At the r2SCAN ΔSCF on r2SCAN+rVV10 geometries level, a C atom (in C9H24HfN3; bonded to 3 H and N; one of 3 alike) of the adsorbed product of the step Si-H* + Hf(NEtMe)4 → Si-Hf(NEtMe)3* + HNEtMe on Si0.5Ge0.5(100)-(2×1) with the dangling bond of every dimer atom saturated by one H (θ = 0.82 nm⁻²) (remark: its lab check passed, but had no case like this; one random arrangement of the alloy; the product may have lower forms) shows a BE(C 1s) relative to E_vac of the surface prior to adsorption (single-line experimental calibration) of 290.29 eV.